| Formula | Space group | Case | Method | Calculated energy band gap [eV] | measured |
|---|---|---|---|---|---|
| GaAs | P42/mnm | - | PBEsol | 0.4 | GaAs (phase not stated): band gap 1.43 eV (E0 gap) |
| PbSn2ZnSe4 | P2/m, no. 10 | - | r²SCAN | 0.0 | - |
| Fe2Al | - | (0001) slab, ~10 Å thick ({111} of the parent cubic lattice), outermost Fe replaced by Mn | HSE06 | 0.0 | - |
| rhombohedral BaBiO3(11-20) slab | - | 12.4 Å thin film | HSEsol | 1.7 | - |
| CsClF6(11-20) slab | R-3, no. 148 | 11.8 Å thin film | r2SCAN+SOC | 3.5 | - |
| TaPd3(100) slab | P2_1/m, no. 11 | 9.5 Å thin film | PBEsol | 0.0 | - |
| ScZr2Bi(001) slab | Cmcm, no. 63 | 8.5 Å thin film | BEEF-vdW | 0.0 | - |
| Mg6Ir2Ag(0001) slab | P-3m1, no. 164 | 8.5 Å thin film | HSE12s | 0.0 | - |
| SrGe2I6 | C2/m, no. 12 | ultrathin sheet, 1 monolayer | HSE12 | 3.3 | - |
| ordered Cs0.5KNa0.5AuAs | Pm, no. 6 | - | PBE0 | 1.8 | - |
| SrO | - | (10-11) slab, approximately 15 Å thick | HSE06 | 3.0 | - |
| Y3Au2Ag3 | P-62m, no. 189 | - | WC | 0.0 | - |